Calculated properties

Pd₅Cu₂Ga intermetallic (space group #55) by DFT-r2SCAN → Pd-4d N(E_F) per eV per Pd atom 0.21, Cu-3d N(E_F) per eV per Cu atom 0.14, Ga-4s N(E_F) per eV per Ga atom 0.072, Ga-4p N(E_F) per eV per Ga atom 0.22
lanthanum palladium gold carbide (La₆PdAu₂C) (space group #14) by DFT-r2SCAN → La-5d N(E_F) per eV per La atom 1.13, La-4f N(E_F) per eV per La atom 0.099, Pd-4d N(E_F) per eV per Pd atom 0.13, Au-5d N(E_F) per eV per Au atom 0.067, C-2p N(E_F) per eV per C atom 0.19
CaZrCu₂ intermetallic (space group #123) by DFT-r2SCAN → Ca-3d N(E_F) per eV per Ca atom 0.61, Zr-4d N(E_F) per eV per Zr atom 1.12, Cu-3d N(E_F) per eV per Cu atom 0.13
Yb₃SiO (space group #62) by DFT-r2SCAN → Yb-5d N(E_F) per eV per Yb atom 0.063, Yb-4f N(E_F) per eV per Yb atom 0.50, Si-3p N(E_F) per eV per Si atom 0.042, O-2p N(E_F) per eV per O atom 0.017
Ra5SiI5 (space group C2/m) by r2SCAN+rVV10 → Ra-6d N(E_F) per eV per Ra atom 0.72, Si-3p N(E_F) per eV per Si atom 0.072, I-5p N(E_F) per eV per I atom 0.024
La2Pd3Zn (space group Fmmm) by DFT-r2SCAN → La-5d N(E_F) per eV per La atom 1.03, La-4f N(E_F) per eV per La atom 0.097, Pd-4d N(E_F) per eV per Pd atom 0.18, Zn-3d N(E_F) per eV per Zn atom 0.008
hafnium platinum germanide (Hf₂Pt₉Ge) (space group #123) by DFT-r2SCAN → Hf-5d N(E_F) per eV per Hf atom 0.021, Pt-5d N(E_F) per eV per Pt atom 0.27, Ge-4s N(E_F) per eV per Ge atom 0.006, Ge-4p N(E_F) per eV per Ge atom 0.15
SrLaBi intermetallic (space group #139) by r2SCAN+rVV10 → Sr-4d N(E_F) per eV per Sr atom 0.31, La-5d N(E_F) per eV per La atom 1.31, La-4f N(E_F) per eV per La atom 0.14, Bi-6s N(E_F) per eV per Bi atom 0.005, Bi-6p N(E_F) per eV per Bi atom 0.072
Y₆BiSe₃S₂ (space group #12) by DFT-r2SCAN → Y-4d N(E_F) per eV per Y atom 0.72, Bi-6s N(E_F) per eV per Bi atom 0.005, Bi-6p N(E_F) per eV per Bi atom 0.11, Se-4p N(E_F) per eV per Se atom 0.074, S-3p N(E_F) per eV per S atom 0.057
CaScPd intermetallic (space group #129) by DFT-r2SCAN → Ca-3d N(E_F) per eV per Ca atom 0.57, Sc-3d N(E_F) per eV per Sc atom 1.30, Pd-4d N(E_F) per eV per Pd atom 0.14
Sc₄PdInAl₂ intermetallic (space group #166) by DFT-r2SCAN → Sc-3d N(E_F) per eV per Sc atom 0.66, Pd-4d N(E_F) per eV per Pd atom 0.36, In-5s N(E_F) per eV per In atom 0.017, In-5p N(E_F) per eV per In atom 0.21, Al-3p N(E_F) per eV per Al atom 0.20
delafossite TlYbSe₂ by r2SCAN+rVV10 → Tl-6s N(E_F) per eV per Tl atom 0.11, Tl-6p N(E_F) per eV per Tl atom 0.023, Yb-5d N(E_F) per eV per Yb atom 0.044, Yb-4f N(E_F) per eV per Yb atom 1.83, Se-4p N(E_F) per eV per Se atom 0.30
AgCu₂GeSe₄ (space group #121) by DFT-r2SCAN → Ag-4d N(E_F) per eV per Ag atom 0.37, Cu-3d N(E_F) per eV per Cu atom 0.83, Ge-4s N(E_F) per eV per Ge atom 0.012, Ge-4p N(E_F) per eV per Ge atom 0.055, Se-4p N(E_F) per eV per Se atom 0.83
C15 NaAu₂ by DFT-r2SCAN → Au-5d N(E_F) per eV per Au atom 0.074
Sc₆GaP₂Se₃ (space group #12) by DFT-r2SCAN → Sc-3d N(E_F) per eV per Sc atom 0.47, Ga-4s N(E_F) per eV per Ga atom 0.003, Ga-4p N(E_F) per eV per Ga atom 0.34, P-3p N(E_F) per eV per P atom 0.047, Se-4p N(E_F) per eV per Se atom 0.057
strontium zinc aluminum silicide (Sr₂ZnAl₄Si₃) (space group #115) by DFT-r2SCAN → Sr-4d N(E_F) per eV per Sr atom 0.22, Zn-3d N(E_F) per eV per Zn atom 0.008, Al-3p N(E_F) per eV per Al atom 0.20, Si-3p N(E_F) per eV per Si atom 0.095